Within GGA-PBEsol, Ni substituting for Ir at the Σ5 (310)[001] symmetric tilt grain boundary in IrAl with the CsCl structure (one solute per 0.85 nm² of boundary area) (remark: not checked against measurements) is found to have a minimum segregation energy over all sites, relative to a substitutional site in bulk IrAl (negative if bound) of -0.27 eV.

Within r²SCAN, substitutional S on Al sites at the IrAl(110)/O-terminated α-quartz SiO2(0001) coincidence interface (substitution at the most compressed Al site, coverage one solute per 1.27 nm², 10 and 6 surface cells matched, relative rotation 0°, SiO2 strained 1.4% and -0.6%) (remark: not checked against measurements; an idealized interface, with no sites tried inside the SiO2; the partner has distorted; the host has moments that may be an artifact) is found to have a ΔE_seg from a substitutional site in bulk IrAl (negative = attractive) of -0.92 eV.